Tb$_{2}$RuGe$_{2}$(001) surface [C2/m, monoclinic] by RPA, on RPBE's structures => adsorption energy of H in the RPA -0.37 eV
Ba$_{2}$PdCu(0001) surface [R3m, rhombohedral] by RPA, on RPBE's structures => adsorption energy of H in the RPA -0.51 eV
PtTe [R-3m], (0001) surface by RPA, on RPBE's structures => adsorption energy of H in the RPA 0.45 eV
wurtzite ZnO [P63mc], (10-10) surface, sites: 1 by RPA, on RPBE's structures => adsorption energy of H in the RPA 0.58 eV
Ca$_{5}$LaPd$_{6}$(010) surface [Cmmm, orthorhombic], sites: 2 by RPA, on RPBE's structures => adsorption energy of H in the RPA -0.35 eV, adsorption energy of CO in the RPA -0.44 eV, adsorption energy of H less that of CO in the RPA 0.09 eV
orthorhombic PrPd2Cu2Ag (101) [Imm2, orthorhombic] by RPA, on RPBE's structures => adsorption energy of H in the RPA -0.51 eV, adsorption energy of CO in the RPA -0.62 eV, adsorption energy of H less that of CO in the RPA 0.12 eV
L12 Pt$_{3}$Zn(111) surface [Pm-3m, cubic] by RPA, on RPBE's structures => adsorption energy of H in the RPA -0.46 eV, adsorption energy of CO in the RPA -1.28 eV, adsorption energy of H less that of CO in the RPA 0.82 eV
Zr$_{2}$Ni$_{3}$(111) surface [Fdd2, orthorhombic], sites: 1 by RPA, on RPBE's structures => adsorption energy of H in the RPA -0.99 eV
Pd$_{3}$InSb$_{2}$(110) surface [Cmcm, orthorhombic] by RPA, on RPBE's structures => adsorption energy of H in the RPA -0.18 eV, adsorption energy of CO in the RPA -0.63 eV, adsorption energy of H less that of CO in the RPA 0.45 eV
Ca$_{3}$Pd$_{4}$Si$_{4}$(001) surface [Immm, orthorhombic] by RPA, on RPBE's structures => adsorption energy of H in the RPA -0.22 eV, adsorption energy of CO in the RPA -0.87 eV, adsorption energy of H less that of CO in the RPA 0.65 eV
Li$_{4}$SrCu$_{2}$(010) surface [Cmmm, orthorhombic], sites: 1 by RPA, on RPBE's structures => adsorption energy of H in the RPA -0.69 eV, adsorption energy of CO in the RPA -0.93 eV, adsorption energy of H less that of CO in the RPA 0.24 eV
HfBr [R-3m], (0001) surface, sites: 1 by RPA, on RPBE's structures => adsorption energy of H in the RPA 0.36 eV
Hf$_{6}$N$_{5}$(021) surface [C2/m, monoclinic], sites: 1 by RPA, on RPBE's structures => adsorption energy of H in the RPA -1.21 eV
Hf$_{3}$Se$_{2}$(001) surface [I4/mmm, tetragonal], sites: 1 by RPA, on RPBE's structures => adsorption energy of H in the RPA 0.84 eV, adsorption energy of OOH in the RPA 3.68 eV, adsorption energy of H less that of OOH in the RPA -2.84 eV
NiPtGe2 [P21/m], (011) surface, sites: 1 by RPA, on RPBE's structures => adsorption energy of H in the RPA -0.29 eV
Ac3Pt8In [R3m], (0001) surface by RPA, on RPBE's structures => adsorption energy of H in the RPA -0.95 eV, adsorption energy of CO in the RPA -2.05 eV, adsorption energy of H less that of CO in the RPA 1.11 eV
MoAlB MAB phase [Cmcm], (010) surface, sites: 1 by RPA, on RPBE's structures => adsorption energy of H in the RPA -0.68 eV, adsorption energy of S in the RPA -2.10 eV, adsorption energy of H less that of S in the RPA 1.42 eV
Pd5Te6 [C2/m], (110) surface by RPA, on RPBE's structures (remark: relaxed again to an a axis 17% longer than its try's) => adsorption energy of H in the RPA 0.37 eV
Tb$_{2}$NiRh$_{2}$(010) surface [Cmce, orthorhombic] by RPA, on RPBE's structures => adsorption energy of H in the RPA -0.95 eV
D024 TiPd3 [P63/mmc], (0001) surface by RPA, on RPBE's structures => adsorption energy of H in the RPA -0.59 eV, adsorption energy of CO in the RPA -1.03 eV, adsorption energy of H less that of CO in the RPA 0.44 eV
Heusler Co$_{2}$TiAl(110) surface [Fm-3m, cubic], sites: 1 by RPA, on RPBE's structures => adsorption energy of H in the RPA -0.87 eV
Mg$_{3}$HfRh$_{4}$(112) surface [P4/mmm, tetragonal], sites: 1 by RPA, on RPBE's structures => adsorption energy of H in the RPA -0.78 eV
TmPd6Bi [P4/mmm], (001) surface by RPA, on RPBE's structures => adsorption energy of H in the RPA -0.58 eV, adsorption energy of CO in the RPA -1.12 eV, adsorption energy of H less that of CO in the RPA 0.54 eV
orthorhombic PtSi(011) surface [Pnma, orthorhombic], sites: 1 by RPA, on RPBE's structures => adsorption energy of H in the RPA -0.72 eV
LaIr$_{3}$Ge$_{2}$(11-21) surface [P6/mmm, hexagonal] by RPA, on RPBE's structures => adsorption energy of H in the RPA -0.79 eV
NiCu2Zn [P4/mmm], (111) surface, sites: 1 by RPA, on RPBE's structures (remark: relaxed again to a volume 8% larger than its try's) => adsorption energy of H in the RPA -0.59 eV
LiRhAl$_{2}$(110) surface [Fm-3m, cubic], sites: 1 by RPA, on RPBE's structures => adsorption energy of H in the RPA -0.35 eV
Pd$_{5}$TlAs(112) surface [P4/mmm, tetragonal], sites: 1 by RPA, on RPBE's structures => adsorption energy of H in the RPA -0.54 eV, adsorption energy of S in the RPA -0.96 eV, adsorption energy of H less that of S in the RPA 0.42 eV
MgAgSb(100) surface [F-43m, cubic], sites: 1 by RPA, on RPBE's structures => adsorption energy of H in the RPA 0.14 eV
half-Heusler MgCuSb(110) surface [F-43m, cubic], sites: 1 by RPA, on RPBE's structures => adsorption energy of H in the RPA -0.23 eV
Pt6CuSn [Fm-3m], (111) surface by RPA, on RPBE's structures => adsorption energy of H in the RPA -0.55 eV, adsorption energy of CO in the RPA -1.49 eV, adsorption energy of H less that of CO in the RPA 0.95 eV
VPd3 [Pm-3m], (111) surface by RPA, on RPBE's structures => adsorption energy of H in the RPA -0.56 eV